DFT results

Crystal; System; Theory; Remark; Result
bare RuAl(110) surface; ordered monolayer of the amine C4H11N (R-NH2 → RNH2*, R = butyl), 3.19 × 10¹⁴ molecules/cm², 2 per cell; BEEF-vdW on rev-vdW-DF2 geometries; "not checked against measurements; r2SCAN+rVV10's magnetism here may be an artefact"; "reaction energy per molecule relative to the uncoated surface and gas-phase molecules (negative = favorable) -0.97 eV; Φ_bare 4.91 eV"
clean (-111) surface of monoclinic ZrO2; ordered monolayer of the carboxylic acid C13H10O2 (R-COOH → RCOO* + H*, R = biphenyl-4-yl, H* on a surface anion), 2.25 × 10¹⁴ molecules/cm², 1 per cell; optB88-vdW on rev-vdW-DF2 geometries; not checked against measurements; reaction energy per molecule relative to the uncoated surface and gas-phase molecules (negative = favorable) -3.21 eV
adsorbate-free rutile-type TiO2(110); ordered monolayer of the sulfonic acid C18H38O3S (R-SO3H → RSO3* + H*, R = octadecyl, H* on a surface anion), 2.61 × 10¹⁴ molecules/cm², 1 per cell; r2SCAN+rVV10 on rev-vdW-DF2 geometries; "not checked against measurements; sensitive to the slab's thickness"; reaction energy per molecule relative to the uncoated surface and gas-phase molecules (negative = favorable) -3.82 eV
bare α-Al2O3(1-102); ordered monolayer of the amine C6H7N (R-NH2 → RNH2*, R = phenyl), 2.74 molecules per nm², 2 per cell; BEEF-vdW on rev-vdW-DF2 geometries; not checked against measurements; reaction energy per molecule relative to the uncoated surface and gas-phase molecules (negative = favorable) -1.51 eV
bare tetragonal SrTiO3(001), TiO2-ended; ordered monolayer of the carboxylic acid C7H6O2 (R-COOH → RCOO* + H*, R = phenyl, H* on a surface anion), 3.3 × 10¹⁴ molecules/cm², 1 per cell; BEEF-vdW on rev-vdW-DF2 geometries; not checked against measurements; reaction energy per molecule relative to the uncoated surface and gas-phase molecules (negative = favorable) -2.12 eV